| Crystal | Case | Method | Remark | Quadrupole coupling C_Q of ¹⁷O [MHz] | Field-gradient asymmetry η |
|---|---|---|---|---|---|
| amorphous InGaZnO4 of low density (5.24 g/cm³) | O atom (neighbours Ga at 1.87 Å (which has 4 O), In at 2.06 Å (4 O), Zn at 2.14 Å (4 O); 2.46 Å from the defect) at an O vacancy (charge +2; the missing O was bonded to 2 Ga and 1 Zn; nearest metals Zn at 1.7 Å, Ga at 2.6 Å, Ga at 2.8 Å, Ga at 3.6 Å and Ga at 3.7 Å) | LAK on r2SCAN geometries | such values missed their lab check; a learned potential made the glass; includes a lasting rearrangement of the glass | 6.61 | 0.27 |